crystal  space group  case  functional  remark  result
trigonal KAgZrF₆  P312  -  PET-MAD-S 1.6 (machine-learned potential)  without LO-TO splitting  maximum zone-center phonon frequency (no LO-TO splitting) 564 cm⁻¹
cubic BaSrIn₂O₆  Fm-3m  -  RPA@r2SCAN  -  enthalpy of formation -1.93 eV/atom
cubic IrRhZnGa  F-43m  -  PET-OMAD-S (machine-learned potential)  -  cell volume per atom 13.3 Å³ per atom
tetragonal BeZnSnSiP₄  I-4  -  r²SCAN  -  calculated smallest direct gap 1.657 eV
monoclinic LaFeCo₂  C2/m  -  HSE06  -  density of electronic states g(E) within roughly 0.4 eV on either side of the Fermi level 0.552 states/eV per atom; degree of spin polarisation around E_F -29.15 %; maximum local spin moment 3.152 Bohr magnetons
tetragonal Cu₃AsTe₄  I-42m  -  HSE06  doubtful: it includes the strain energy of another functional's geometry  enthalpy of formation -0.12 eV/atom
trigonal MoPt₂Au₂  P-3m1  -  r²SCAN  -  cell volume per atom 16.2 Å³ per atom
cubic ordered Sc₀.₇₅In₀.₂₅N  Pm-3m  [111] axis strained uniaxially by -3%  MACE-MPA-0+D3(BJ) (machine-learned potential)  -  cell volume per atom 11.3 Å³ per atom